DFT results

diamond cubic silicon (Fd-3m, No. 227), tin–selenium defect pair (Sn_Si–Se_Si), charge +1, spin 1/2, about C3v symmetry, nucleus: Si with 4 Si at 2.36 Å, 5.81 Å from the atom with the most spin, mean of 6 alike by HSE06 hybrid DFT (remark: probably depends on the cell's size; the isotropic part lacks core polarization) => ²⁹Si principal hyperfine coupling constant (smallest in magnitude) -15.6 MHz, median-magnitude eigenvalue of A(²⁹Si) -15.8 MHz, largest-magnitude principal value of the ²⁹Si hyperfine tensor -17.2 MHz